DFT results

HSE03 predicts that a sheet of BiSb2GaTe6 [Cm] (2 layers) has an ionization energy of 5.01 eV.
rev-vdW-DF2 gives a neutral Pd-site vacancy (site 1 of 3) in InPd5Sc6 [C2/m] (24-atom cell, from the pure elements) (remark: doubtful: it includes the strain energy of another functional's geometry) a formation energy of 2.35 eV.
r²SCAN gives ordered Ge3.5Si1.5C3 [Cm] a density of states within about 0.4 eV of the Fermi level of 0.061 states/eV per atom.
r²SCAN predicts that CuHf2LaN4 [Cmcm] has a formation energy of -1.51 eV/atom.
MACE-MPA-0 (machine-learned potential) predicts that Co3Ge2 [R-3m] has a volume of 13.0 Å³/atom.
MN12-SX gives neutral antisite Cr on the Al sublattice in AlCr [Fd-3m] (32-atom cell) (remark: doubtful) a calculated widest gap near the Fermi level of 0.226 eV, a calculated gap between filled and empty levels of 0.226 eV, a net spin moment of the cell of 3 μB and a largest spin moment on one atom of 3.540 μB.
HSE06 predicts that a neutral In-site vacancy (site 1 of 3) in In3N7Sc3Y [Cm] (42-atom cell) has a calculated widest gap near the Fermi level of 1.838 eV, a calculated gap between filled and empty levels of 0.250 eV, a net spin moment of the cell of 3 μB and a largest spin moment on one atom of 0.423 μB.
r²SCAN predicts that the (100) surface of Ti8Si [I4/mmm] (4.3 Å film) has a mean distance to the nearest neighbour of 2.693 Å, a distance between the film's outermost nuclei of 2.741 Å and a shortest distance between two atoms of 2.605 Å.
r²SCAN+rVV10 predicts that the (11-20) surface plane of NiO3Pt [R-3] (7.7 Å film) (remark: not the ground state) has a work function of 6.56 eV.
PBEsol gives ScAsTe [P4/nmm] a bulk modulus of 80 GPa.
PBEsol predicts that a neutral F vacancy (site 2 of 2) in NaNiF3 [Cmcm] (30-atom cell, from the pure elements) (remark: not the ground state; doubtful: the cell isn't fully relaxed) has a formation energy of 4.01 eV.
rVV10 gives Sb2S2Te [R3m] a lowest optical phonon at the zone centre (negative if imaginary) of 36.22 cm⁻¹.
SevenNet-l3i5 (machine-learned potential) gives a neutral S-site vacancy (next to 3 Mg and 3 Y) in MgS3Y2 [P-3m1] (24-atom cell, from the pure elements) a formation energy of 4.13 eV.
r²SCAN gives BrCl3Li8O2 [Amm2] (remark: doubtful) a hole mass (harmonic mean over directions) of 1.992 m_e.
r²SCAN+D3(BJ)-ATM predicts that a neutral Ge-site vacancy (site 1 of 3) in Ge2Sr [Pnma] (24-atom cell, Ge-rich) (remark: doubtful: the cells may be in different spin or electronic states, so their differences needn't come from the stated change) has a formation energy of 1.48 eV.
HSE06 predicts that the (110) surface plane of Au3Ga2Y [C2/m] (8.5 Å film) has a calculated band gap of 0.00 eV.